rVV10 run on Ta2W3S10 [Cm], sheet, 2 layers finished: cleavage energy = 0.51 J/m²
rMS-RPBEl run on Y2Pt4Al3Ge [P-4m2] finished: density of states within about 0.4 eV of the Fermi level = 0.440 states/eV per atom